DFT results

We ran DFT (r2SCAN) on the (123) facet of orthorhombic Ho₃Pd₃Ga₈ in #71 and found that its E_surf is 1.3 J/m2.

When the (110) facet of tetragonal MnAu₄ in #87 is calculated with DFT (r2SCAN), the E_surf is 1.2 J/m2.

We ran DFT (r2SCAN) on the (10-13) facet of hexagonal ScMn₆Sn₆ in #191 (remark: perhaps lowered by a distortion) and found that its E_surf is 1.0 J/m2.

We ran DFT (r2SCAN) on the (110) facet of orthorhombic ZrWMo in #74 and found that its E_surf is 3.0 J/m2.

We ran DFT (r2SCAN) on the (101) facet of tetragonal MgCdZn₂Te₄ in #82 and found that its E_surf is 0.5 J/m2.

We ran DFT (r2SCAN) on the (110) facet of tetragonal PbVO₃ and found that its E_surf is 0.7 J/m2.

When the (01-12) facet of rhombohedral TlAsF₆ in #148 is calculated with r2SCAN+rVV10, the E_surf is 0.2 J/m2.

When the (221) facet of B2 NiSi (spin polarization neglected) is calculated with DFT (r2SCAN) (remark: perhaps lowered by a distortion), the E_surf is 0.4 J/m2.

When the (11-1) facet of triclinic CeHf₃O₈ in #1 is calculated with DFT (r2SCAN) (remark: may be polar), the E_surf is 1.3 J/m2.

We ran DFT (r2SCAN) on the (001) facet of monoclinic NaLa₅Mg₄W₄O₂₄ in #8 (remark: may be polar) and found that its E_surf is 1.2 J/m2.

We ran r2SCAN+U on the (11-1) facet of monoclinic Ba₂MnO₃ in #15 and found that its E_surf is 0.8 J/m2.

When the (101) facet of orthorhombic Ca₃ZnO in #74 is calculated with DFT (r2SCAN), the E_surf is 0.6 J/m2.

We ran DFT (r2SCAN) on the (100) surface of pyrite-type NiS2 in Pa-3 and found that its E_surf is 0.5 J/m2.

When the (113) surface of Hf3CoGe3 in C2/m (no spin) is calculated with DFT (r2SCAN), the E_surf is 1.7 J/m2.

We ran DFT-PBEsol on the (102) facet of orthorhombic Y₄Sb₃Te in #47 and found that its E_surf is 0.6 J/m2.

We ran DFT (r2SCAN) on the (130) surface of KCuZrSe3 in Cmcm and found that its E_surf is 0.4 J/m2.

When the (010) facet of orthorhombic SrCu₅P₃ in #63 is calculated with DFT (r2SCAN), the E_surf is 0.7 J/m2.

When the (11-21) facet of trigonal Ca₂GeO₄ in #164 is calculated with DFT (r2SCAN), the E_surf is 1.1 J/m2.

We ran DFT (r2SCAN) on the (10-11) surface of LiSrCd4 in P-6m2 and found that its E_surf is 0.7 J/m2.

When the (001) surface of Sr2ZnSi2O7 in P-421m is calculated with DFT (r2SCAN), the E_surf is 1.2 J/m2.

We ran r2SCAN+rVV10 on the (111) facet of tetragonal NaBrF₄ in #140 and found that its E_surf is 0.4 J/m2.

We ran DFT (r2SCAN) on the (11-23) facet of rhombohedral InGaAsP in #160 and found that its E_surf is 0.7 J/m2.

We ran DFT (r2SCAN) on the (20-21) facet of hexagonal HfTaAlC in #187 and found that its E_surf is 2.2 J/m2.

We ran DFT (r2SCAN) on the (01-11) facet of trigonal Ho₂O₂S in #164 and found that its E_surf is 0.8 J/m2.